First-principles data

According to PBE, monoclinic Co₃NiSi₈ (#12) (biaxially strained by +1.6% in the (100) plane) (remark: doubtful) has a strain energy per atom of 6.571 meV/atom.
According to EAM (force field), Ti2CoCu (P4/mmm) (+1% biaxial strain in the (100) plane) has a strain energy per atom of 0.400 meV/atom and an average in-plane stress (tensile positive) of 0.481 GPa.